free-standing (110) slab of tetragonal (P42/nmc) Hf0.5Zr0.5O2 with 6 cation layers, indexed on a 3.6 × 3.6 × 5.2 Å cell, Hf and Zr in alternate planes, with 1 HCl taken up on each face per 26 Å² cell
functional: one-shot HSE06 on r2SCAN+rVV10 orbitals and geometries
remark: not checked against measurements; the bare film is only metastable; it may have no barrier to the lower form; only metastable
energy change from the bare film (per HCl taken up, negative if favorable): -1.613 eV

free-standing (110) slab of tetragonal (P42/nmc) ZrO2 with 6 cation layers, indexed on a 3.6 × 3.6 × 5.2 Å cell, with 1 HCl taken up on each face per 26 Å² cell
functional: r2SCAN+rVV10
remark: not checked against measurements; the bare film is only metastable; it may have no barrier to the lower form; only metastable
energy change from the bare film (per HCl taken up, negative if favorable): -1.911 eV